When a surface Al atom (bonded to 8 Al, and to O of the adsorbate; 0.3 Å above the adsorbate-free surface's top heavy atom; one of 2 alike) beside the adsorbed product of the step Cu(acac)2 → Cu(acac)* + acac* on bare Al(111) (coverage 0.91 per nm²) is calculated with PBEsol ΔSCF on r2SCAN+rVV10 geometries (remark: its lab check passed, but had no case like this; the product may have lower forms), the Al 2p3/2 BE (vs. E_F, one-point calibration to experiment) is 73.13 eV and the aluminum 2p3/2 core-electron binding energy shift (ΔCEBE) from the same level in the substrate is 0.49 eV.
We ran r2SCAN+rVV10 on a shorted capacitor of polar (Pca21) ZrO2 (111) between Ru(0001) electrodes (6 cation planes thick, hcp Ru strained to fit the film, abrupt single-domain model, polarization counted from cubic fluorite, with 1 O added for each outermost cation at its top interface, polarized toward the top interface, at the interface that the polarization points away from) (remark: not checked against measurements) and found that its distance between the film's outermost cation plane and the first electrode plane is 2.90 angstrom, its buckling of the first electrode layer is 0.17 angstrom, its σ_Bader (electrode half next to the interface) is 1.46 e/nm², its mean Bader charge q_Bader of the film's outermost O is -1.25 e and its largest outward offset of the film's O from its terminal cation layer is 0.99 angstrom.
We ran PBEsol on HSE06 geometries on a Cu-on-Ge substitution in rutile germania (space group P4_2/mnm) (charge +1, spin 2, about C2v symmetry, nucleus: Ge with 6 O at 1.82 to 1.98 Å, 2.94 Å from the atom with the most spin, mean of 2 alike) (remark: not a gapped ground state in this method) and found that its e²qQ/h of ⁷³Ge is 18.4 MHz and its spin-up minus spin-down electron count in the atom's Voronoi cell is -0.005 electrons.
When an O atom (bonded to 4 Ga at 1.83 to 2.23 Å) in amorphous ternary oxide containing indium and gallium in a mole ratio of 1 to 5 (no defects, quench #5) is calculated with r2SCAN with semicore states (remark: such values missed their lab check; a learned potential made the glass), the C_Q(¹⁷O) is -4.66 MHz.
We ran DFT (LDA) on orthorhombic antipolar ZrO2 (space group No. 61, Pbca) containing yttrium on 12.5% of its cation sites and charge-balancing oxygen vacancies on 3.12% of its O sites (Zr28Y4O62 SQS supercell, one configuration, matched to the polar phase's (111) plane at 0% biaxial strain, own lowest-energy orientation) (remark: not checked against measurements; a more distorted form of the stress-free polar phase is lower) and found that its relative energy (polar Pca2_1 film = 0) is -21.4 meV per formula unit.
We ran DFT-r2SCAN on a Nb-on-Al substitution in ordered Sc0.125Al0.875N (space group Cm) (alloy with ordered site occupancy, 2a crystallographic site with 4 adjacent nitrogen atoms, 1.91 Å away on average) (remark: the spin is unsure) and found that its unpaired electron count at charge +2 is 0.0, its unpaired electron count at charge +1 is 1, its unpaired electron count at charge 0 is 2, its unpaired electron count at charge -1 is 1, its unpaired electron count at charge -2 is 0.0 and its on-site magnetic moment of Nb in the +1 charge state, integrated over the PAW sphere is 0.71 μB.
When Al on Zr's site next to Al on Zr's site in HfZrO4 (space group Pc) (polar orthorhombic phase, Hf and Zr in alternate (001) planes, charge -1, spin 1/2, about C1 symmetry, nucleus: O with 1 Al at 2.04 Å, 1 Zr at 2.04 Å, 1 Hf at 2.14 Å and 1 O at 2.24 Å, 2.24 Å from the atom with the most spin) is calculated with DFT-HSE06 (remark: this charge is never the stable one), the ¹⁷O A_iso is -59.9 MHz, the uniaxial hyperfine constant b of the oxygen-17 nucleus (A∥ = a + 2b) is -35.4 MHz, the ¹⁷O quadrupolar coupling constant C_Q is -2.43 MHz, the quadrupole asymmetry parameter is 0.56, the spin-up minus spin-down electron count in the atom's Voronoi cell is 0.211 electrons and the local s-channel spin population (PAW-sphere projection) is 0.009 electrons.
We ran ωB97X-D3(BJ) on gaseous TiCl3(dmp)⁺ (doublet, cation of: trichloro(3-dimethylaminopropyl)titanium) (remark: the ion is at best metastable) and found that its ZPE is 4.719 eV.
We ran LAK on r2SCAN geometries on an O atom (bonded to 1 Ga and 2 Zn; 3.33 Å from the defect) at an O vacancy with one H 2.4 Å away (charge -1; as H on metal; the missing O was bonded to 1 Ga and 3 Zn; the metals nearest to the vacant site are Zn at 1.6 Å, Ga at 1.8 Å, Zn at 2.0 Å, Zn at 2.5 Å and Zn at 3.5 Å) in amorphous ternary oxide containing gallium and zinc in a mole ratio of 1 to 2 (remark: such values missed their lab check; a learned potential made the glass; metals trap two of the electrons, and in HSE06 such forms are almost never as stable as charge +1) and found that its C_Q(¹⁷O) is 3.85 MHz.
We ran DFT-r2SCAN on Y on Al's site next to a vacancy of O in alpha-Al2O3 (space group R-3c) (net spin 1 μB at charge +1 and 0 μB at charge 0) (remark: such values missed their lab check) and found that its energy released on relaxing charge state +1 from the equilibrium geometry of charge state 0 to its own is 1.42 eV, its S_HR in charge state +1, from the geometry of charge state 0 is 21, its effective phonon energy at charge +1, +1/0 configuration coordinate is 57 meV, its energy released on relaxing charge state 0 from the equilibrium geometry of charge state +1 to its own is 1.39 eV, its S_HR in charge state 0, from the geometry of charge state +1 is 21 and its effective phonon energy at charge 0, +1/0 configuration coordinate is 58 meV.
We ran r2SCAN+rVV10 on the reaction SbH3(g) → SbH2* + H* (dissociative adsorption) at the two atoms of one dimer (bare As and bare As) on clean GaAs(001)-c(4×4)β (the dimer is the middle one of its block, 1.28 nm² cell) and found that its change in activation energy on including ZPE, with the adsorbed state as the initial state is -0.04 eV, its zero-point vibrational contribution to the energy of the activated complex, relative to the separated reactants is -0.01 eV and its zero-point energy correction to the adsorption energy before reaction is 0.03 eV.
We ran DFT-PBEsol on a single nickel adatom at a close-packed step of Ag(100) (remark: the same calculation in r2SCAN+rVV10 missed its lab check on barriers; the adatom is metastable, as it's lower once it enters or rearranges the surface; functionals disagree on its spin) and found that its diffusion barrier for hops on the terrace above the step is 0.930 eV, its energy barrier for hops parallel to the step, at its lower edge is 0.585 eV, its energy barrier for an adatom at the upper step edge to hop down to the lower terrace is 1.211 eV, its Ehrlich–Schwöbel barrier via hopping (saddle-point energy at the step minus that on the terrace) is 0.303 eV, its E_a for step descent by exchange (initial state at the upper step edge) is 0.311 eV and its Ehrlich-Schwoebel (ES) barrier, exchange mechanism, as descent saddle minus terrace saddle is -0.596 eV.
When an extra La atom in amorphous La2Si2O7 (mean over cells' lowest sites) is calculated with DD-PBE0 on r2SCAN geometries (remark: not checked against measurements; a learned potential made the glass), the (+/3+) charge transition level above the VBM is 5.14 eV.
We ran harmonic transition-state theory on r2SCAN+rVV10//rev-vdW-DF2 on the reaction Ru(cymene)(tmm)* → Ru(cyclo[C(C(CH3)2)CHCHC(CH3)CHCH])(tmm)* + H* on Ru(0001) precovered with 1.9 tmm per nm² (1.59 nm² cell, cymene: p-cymene, tmm: trimethylenemethane) (remark: the same calculation in rev-vdW-DF2 missed its lab check on clean surfaces' barriers; the barrier may be too high, as the path starts above the reactants' lowest state; any barrier to entering the layer is left out; may be too fast, as any rise to the separated fragments isn't counted) and found that its log10 of the reactive sticking coefficient at 300 °C, neglecting site blocking by the layer is -0.6.
When a vanadium-on-Zn substitution in wurtzite zinc oxide (defect conc. 1E20/cm3, q = +1, 2 unpaired e⁻, directional avg., excl. free-carrier scattering) is calculated with HSE06 (partly with r2SCAN force constants) + T-matrix and Boltzmann transport (remark: the same calculation in r2SCAN missed its lab check on dopants that give free carriers; the defect's scattering is probably a little low; leaves out scattering by the defect's spin or reorientation), the relative decrease in lattice thermal conductivity κ_L at 300 K is 8.4 % and the thermal resistivity increment ΔW (300 K) is 1.7 m K/kW.
When a Sn-on-Si substitution neighboring a P-on-Si substitution in α-quartz silica (space group P3_221) (overall spin moment 1 μB when the defect charge is 0, 0 μB when it is -1, metastable arrangement when it is -1) is calculated with HISS (remark: such barriers missed their lab check, and real ones can be far lower), the height of the crossing point above the initial-state minimum in the configuration coordinate diagram, electron capture at q = 0 is 0.27 eV and the Marcus barrier for electron capture in charge state 0 is 0.23 eV.
We ran r2SCAN+rVV10//rev-vdW-DF2 on Al(CH3)Cl2 on Al-terminated D0₂₃-ZrAl3(110) (remark: the same calculation in rev-vdW-DF2 missed its lab check on binding energies) and found that its G_ads (harmonic), 10 Pa, 200 °C is -0.74 eV, its G_ads (harmonic), 10 Pa, 300 °C is -0.48 eV and its G_ads (harmonic), 10 Pa, 400 °C is -0.22 eV.
We ran LC-ωPBE-D3(BJ)/SMD//B3LYP-D4 on the Sn–O bond-breaking reaction between HF2⁻ and Sn(OH)3-OSi(OH)3 (tin silicate in the cluster approximation) under aqueous conditions (3 addl. explicit H2O, 1 M etchant, alt. path (not lowest found), ligand association at the metal first) (remark: this method missed its lab check; the metal has fewer neighbors than in many solids, so may react far more easily than its film; the metal may hold too few waters; ωB97M-V's barriers on metals are below measured ones; forms with a further bridge, which can be much lower, were left out) and found that its overall free-energy barrier ΔG‡ (25 °C, largest climb from the reactants or any earlier minimum) is 48.9 kJ mol⁻¹.
When SiH2I2* → SiHI2* + H*, Ni/Si-terminated NiSi(111), 1.3 iPr-amd nm⁻² precoverage (1.54 nm² cell, iPr-amd: N,N'-diisopropylacetamidinate) is calculated with harmonic transition-state theory on RPBE//rev-vdW-DF2 (remark: any barrier to entering the layer is left out), the log10 of the reactive sticking coefficient at 300 °C, neglecting site blocking by the layer is -16.8.
We ran PBEsol on HSE06 geometries on a B-on-Mg substitution neighboring a B-on-Mg substitution in periclase (magnesium oxide) (charge +1, spin 1/2, about C2 symmetry, nucleus: O with 1 B at 1.43 Å and 4 Mg at 2.01 to 2.41 Å, 1.43 Å from the atom with the most spin, mean of 2 alike) (remark: this charge is never the stable one) and found that its ¹⁷O A_iso is -18.6 MHz, its uniaxial hyperfine constant b of the oxygen-17 nucleus (A∥ = a + 2b) is -11.7 MHz, its ¹⁷O quadrupolar coupling constant C_Q is -4.35 MHz and its spin-up minus spin-down electron count in the atom's Voronoi cell is 0.069 electrons.
We ran optB88-vdW//rev-vdW-DF2 on SiF3CH3* dissociation into CH3* + SiF3* on the silicon-terminated (210) surface of HfSi (b < c < a setting) (remark: the same calculation in rev-vdW-DF2 missed its lab check) and found that its transition-state energy relative to the adsorbed reactant is 1.03 eV and its E_a,app (from the gas-phase reactant) is 0.38 eV.
When an extra hydrogen atom in an interstitial position near the boundary between Al2O3 (amorphous) and In2O3(001) (bixbyite) (amorphous Al2O3 layer, 1.2 Å away from interface 1, bonded to 1 oxygen when the charge is +1 and to 2 indium when it is -1) is calculated with DFT-HSE06 (remark: one site in one model; one charge is only metastable; this method missed its lab check), the thermodynamic charge transition level ε(+1/0) above the valence-band maximum of bixbyite In2O3 is 5.83 eV, the transition level below conduction band of bixbyite In2O3 (+1/0) is -3.23 eV, the +1/0 CTL referenced to the VBM of amorphous Al2O3 is 5.96 eV and the trap level (+1/0) below E_C of a-Al2O3 is -0.52 eV.
We ran PBEsol on r2SCAN+rVV10 geometries on the Mo/o-ZrO2/Mo stack in short circuit ((001)-oriented Pca2_1 film, (110)-oriented metal) (8 cation planes thick, bcc Mo strained to fit the film, abrupt single-domain model, polarization counted from cubic fluorite, with 1/2 O removed for each outermost cation at its top interface, polarized toward the top interface) (remark: not checked against measurements; includes any change in the interface's reconstruction) and found that its uncorrected energy cost of removing oxygen from the stoichiometric interface, with O2 at 0 K as reference is 4.36 eV per O removed.
We ran optB88-vdW on rev-vdW-DF2 geometries on an ordered monolayer of the sulfonic acid C8H18O3S (R-SO3H → RSO3* + ½ H2, R = octyl) on bare Rh(111) (4.6 molecules per nm², 2 per cell) (remark: not checked against measurements; noisy by about 0.05 eV) and found that its work function of the bare surface is 5.46 eV.